First-principles data

r2SCAN+rVV10 predicts that F-43m ZnTe(100) on I4/mmm Ba4Sb2O(001) has an interface separation energy of 0.786 J m⁻², a shortest interatomic distance across the interface of 2.59 Å and a dipole potential step across the interface of 1.19 eV.

r2SCAN+rVV10 gives the 1T'-MoTe2 (001)/hexagonal AlB2 (10-12) interface an interface separation energy of 0.683 J m⁻², a shortest interatomic distance across the interface of 2.36 Å and a contact potential across the interface of -0.191 eV.

r2SCAN+rVV10 predicts that the cubic TaIr3 (100)/TiSi2 (111) (Fddd) interface, coincidence cell 3 has an interface separation energy of 5.03 J m⁻², a shortest interatomic distance across the interface of 2.23 Å and a contact potential across the interface of 0.426 eV.

r2SCAN+rVV10 gives Fm-3m CaF2(110) on Fm-3m Mg2Sn(110) an interface separation energy of 0.715 J m⁻², a shortest interatomic distance across the interface of 2.02 Å and a dipole potential step across the interface of -2.97 eV.

r2SCAN+rVV10 gives the monoclinic PbTi3O7 (001)/monoclinic LaTaO4 (011) interface, coincidence cell 2 an interface separation energy of 1.34 J m⁻², a shortest interatomic distance across the interface of 1.82 Å and a dipole potential step across the interface of 0.227 eV.

r2SCAN+rVV10 predicts that the cubic YbHg (100)/tetragonal WB (001) interface has an interface separation energy of 2.91 J m⁻², a shortest interatomic distance across the interface of 2.48 Å and a contact potential across the interface of -1.39 eV.

r2SCAN+rVV10 gives F-43m ZnS(100) on Fm-3m NaH(100) an interface separation energy of 0.713 J m⁻², a shortest interatomic distance across the interface of 1.65 Å and a dipole potential step across the interface of 1.85 eV.

r2SCAN+rVV10 predicts that C2/m Sc2Si2O7(110) on I-42d AgGaSe2(101) has an interface separation energy of 0.849 J m⁻², a shortest interatomic distance across the interface of 1.91 Å and a dipole potential step across the interface of -0.754 eV.

r2SCAN+rVV10 gives the pyrite-type PdSb2 (100)/rhombohedral NaInSe2 (10-14) interface (remark: this method failed a lab check: work of separation) an interface separation energy of 0.414 J m⁻².

r2SCAN+rVV10 gives P41212 SiO2(001) on R-3m B(01-12), fit 2 an interface separation energy of 3.85 J m⁻², a shortest interatomic distance across the interface of 1.40 Å and a dipole potential step across the interface of 2.08 eV.

r2SCAN+rVV10 gives P-4m2 HgCdTe2(001) [zincblende (100)] on P4/nmm CaHI(001) an interface separation energy of 0.190 J m⁻², a shortest interatomic distance across the interface of 3.75 Å and a dipole potential step across the interface of 0.0885 eV.

r2SCAN+rVV10 predicts that the rhombohedral BaNiF6 (11-20)/tetragonal CuGaS2 (101) interface has an interface separation energy of 0.782 J m⁻², a shortest interatomic distance across the interface of 1.79 Å and a dipole potential step across the interface of 1.57 eV.

r2SCAN+rVV10 predicts that the body-centered tetragonal In (110)/hexagonal Nb3Te4 (10-10) interface, coincidence cell 2 has an interface separation energy of 1.18 J m⁻² and a shortest interatomic distance across the interface of 2.88 Å.

r2SCAN+rVV10 predicts that the bcc Li (110)/tetragonal Zr3Te (110) interface has an interface separation energy of 1.80 J m⁻², a shortest interatomic distance across the interface of 2.92 Å and a contact potential across the interface of -0.314 eV.

r2SCAN+rVV10 gives W(110) on HfC(110) (rock salt structure) a work of interfacial separation per unit area of 4.99 J m⁻², a metal–substrate work of adhesion Wa (not exceeding 2σ_metal) of 4.99 J m⁻², an angle of contact of 73.9 deg and an interlayer distance at the interface of 1.75 Å.

r2SCAN+rVV10 gives the fluorite ThO2 (110)/cubic BaSnO3 (110) interface an interface separation energy of 1.46 J m⁻², a shortest interatomic distance across the interface of 2.33 Å and a dipole potential step across the interface of -1.33 eV.

r2SCAN+rVV10 predicts that the orthorhombic Ru5Si3 (010)/TaN (11-20) (P-6m2) interface, coincidence cell 3 has an interface separation energy of 4.52 J m⁻², a shortest interatomic distance across the interface of 1.99 Å and a contact potential across the interface of 0.113 eV.

r2SCAN+rVV10 predicts that the orthorhombic PtGeSe (010)/monoclinic Ga2O3 (100) interface has an interface separation energy of 0.418 J m⁻², a shortest interatomic distance across the interface of 2.86 Å and a dipole potential step across the interface of -0.407 eV.

r2SCAN+rVV10 gives the tetragonal LaOBr (001)/cubic GaN (110) interface an interface separation energy of 0.265 J m⁻², a shortest interatomic distance across the interface of 2.91 Å and a dipole potential step across the interface of -0.474 eV.

r2SCAN+rVV10 predicts that the bcc Cr (110)/cubic La2O3 (110) interface (remark: this method failed a lab check: work of separation) has an interface separation energy of 1.53 J m⁻².

r2SCAN+rVV10 gives I41md TaAs(103) on P6/mmm NbB2(10-11) an interface separation energy of 1.84 J m⁻², a shortest interatomic distance across the interface of 2.05 Å and a contact potential across the interface of 0.465 eV.

r2SCAN+rVV10 gives the tetragonal YB4 (110)/tetragonal PrSF (001) interface (remark: this method failed a lab check: work of separation) an interface separation energy of 1.40 J m⁻².

r2SCAN+rVV10 gives the trigonal PtSe2 (0001)/orthorhombic Sr3P4 (010) interface (remark: this method failed a lab check: work of separation) an interface separation energy of 0.569 J m⁻².

r2SCAN+rVV10 predicts that the marcasite-type CuSe2 (001)/fcc Rh (111) interface, coincidence cell 3 has an interface separation energy of 2.88 J m⁻², a shortest interatomic distance across the interface of 2.37 Å and a contact potential across the interface of -0.0122 eV.